According to r2SCAN+rVV10, MoOCl4 adsorbed on a full inhibitor layer of butanethiol (bound by BuSH → C4H9S* + ½ H2; 5.6 per nm²) on clean (100)-oriented TiN surface (lateral cell area: 1.78 nm²) (remark: its electronic state is in doubt; the adsorbed precursor is ionized, so this holds only at about one per cell; the reference layer relaxed to a lower form) has a d_min(Mo_molecule–H_inhibitor) of 2.91 angstrom, a Mo height of the precursor above the pristine layer's top heavy atom of 3.1 angstrom and a Q_Bader(adsorbate) of -0.56 e.
At the r2SCAN+rVV10 level, bis(tert-butylimido)bis(dimethylamido)molybdenum adsorbed on a full inhibitor layer of acetylacetone (enol) (bound by Hacac + NH2* → C5H7O2* + NH3; 3.4 per nm²), less one molecule per cell, on a-Si3N4 with 4.3 NH2/nm² and 4.3 NH/nm² (lateral cell area: 1.16 nm²) (remark: crowded by its periodic images; one patch of a glass that a learned potential made; the slab has a lower form) shows a d_min(Mo_molecule–H_inhibitor) of 3.23 angstrom, a Mo height of the precursor above the pristine layer's top heavy atom of 3.1 angstrom and a Q_Bader(adsorbate) of 0.02 e.
According to r2SCAN+rVV10, MoOF4 adsorbed on a full inhibitor layer of butanethiol (bound by BuSH → C4H9S* + ½ H2; 5.9 per nm²) on bare Mo(110) slab (lateral cell area: 1.54 nm²) (remark: it binds more strongly between the inhibitors; the adsorbed precursor is ionized, so this holds only at about one per cell) has a d_min(Mo_molecule–H_inhibitor) of 2.66 angstrom, a Mo height of the precursor above the pristine layer's top heavy atom of 2.7 angstrom and a Q_Bader(adsorbate) of -0.63 e.